Computed values

| Crystal | Space group | Functional | Calculated VBM–CBM gap [eV] |
|---|---|---|---|
| Ag2GeSe2S | Cmc21, #36 | an optimally tuned hybrid with spin-orbit coupling | 1.34 |
| Sr3ZnON2 | P4/mmm, #123 | HSE | 1.84 |
| Sc4S3 | Cmcm, #63 | r²SCAN | 0.00 |
| Sr7Cu16MgO24 | Cm | r2SCAN+U | 1.55 |
| MgZn3Se4 | I-42m | evGW0 | 3.37 |
| Gd11Al20SbO48 | F222, #22 | HSE | 4.45 |
| inverse spinel MgGa2O4 | Imma, #74 | DD-RSH-CAM with spin-orbit coupling | 6.13 |
| wurtzite MgS | P63mc, #186 | evGW0 | 5.82 |
| Mg8Ga16Si8SbAs31 | Cm, #8 | r2SCANh | 1.60 |
| Ti4SnO10 | P-1 | r²SCAN | 2.29 |
| Ag8Al7HfTe16 | I-4, #82 | GGA-PBEsol | 0.00 |
| BaAl2Te2Se2 | Cccm, #66 | HSE | 2.89 |